Computed values

compound & space group & system & functional & Abbe number including spin–orbit coupling \\
\hline
LiAuCl$_2$ & R-3m & gap: HSE06, wavelength: 589, thickness: 500 & an independent-particle absorption spectrum with spin-orbit coupling (PBE, with HSE06's shift) & 23.2 \\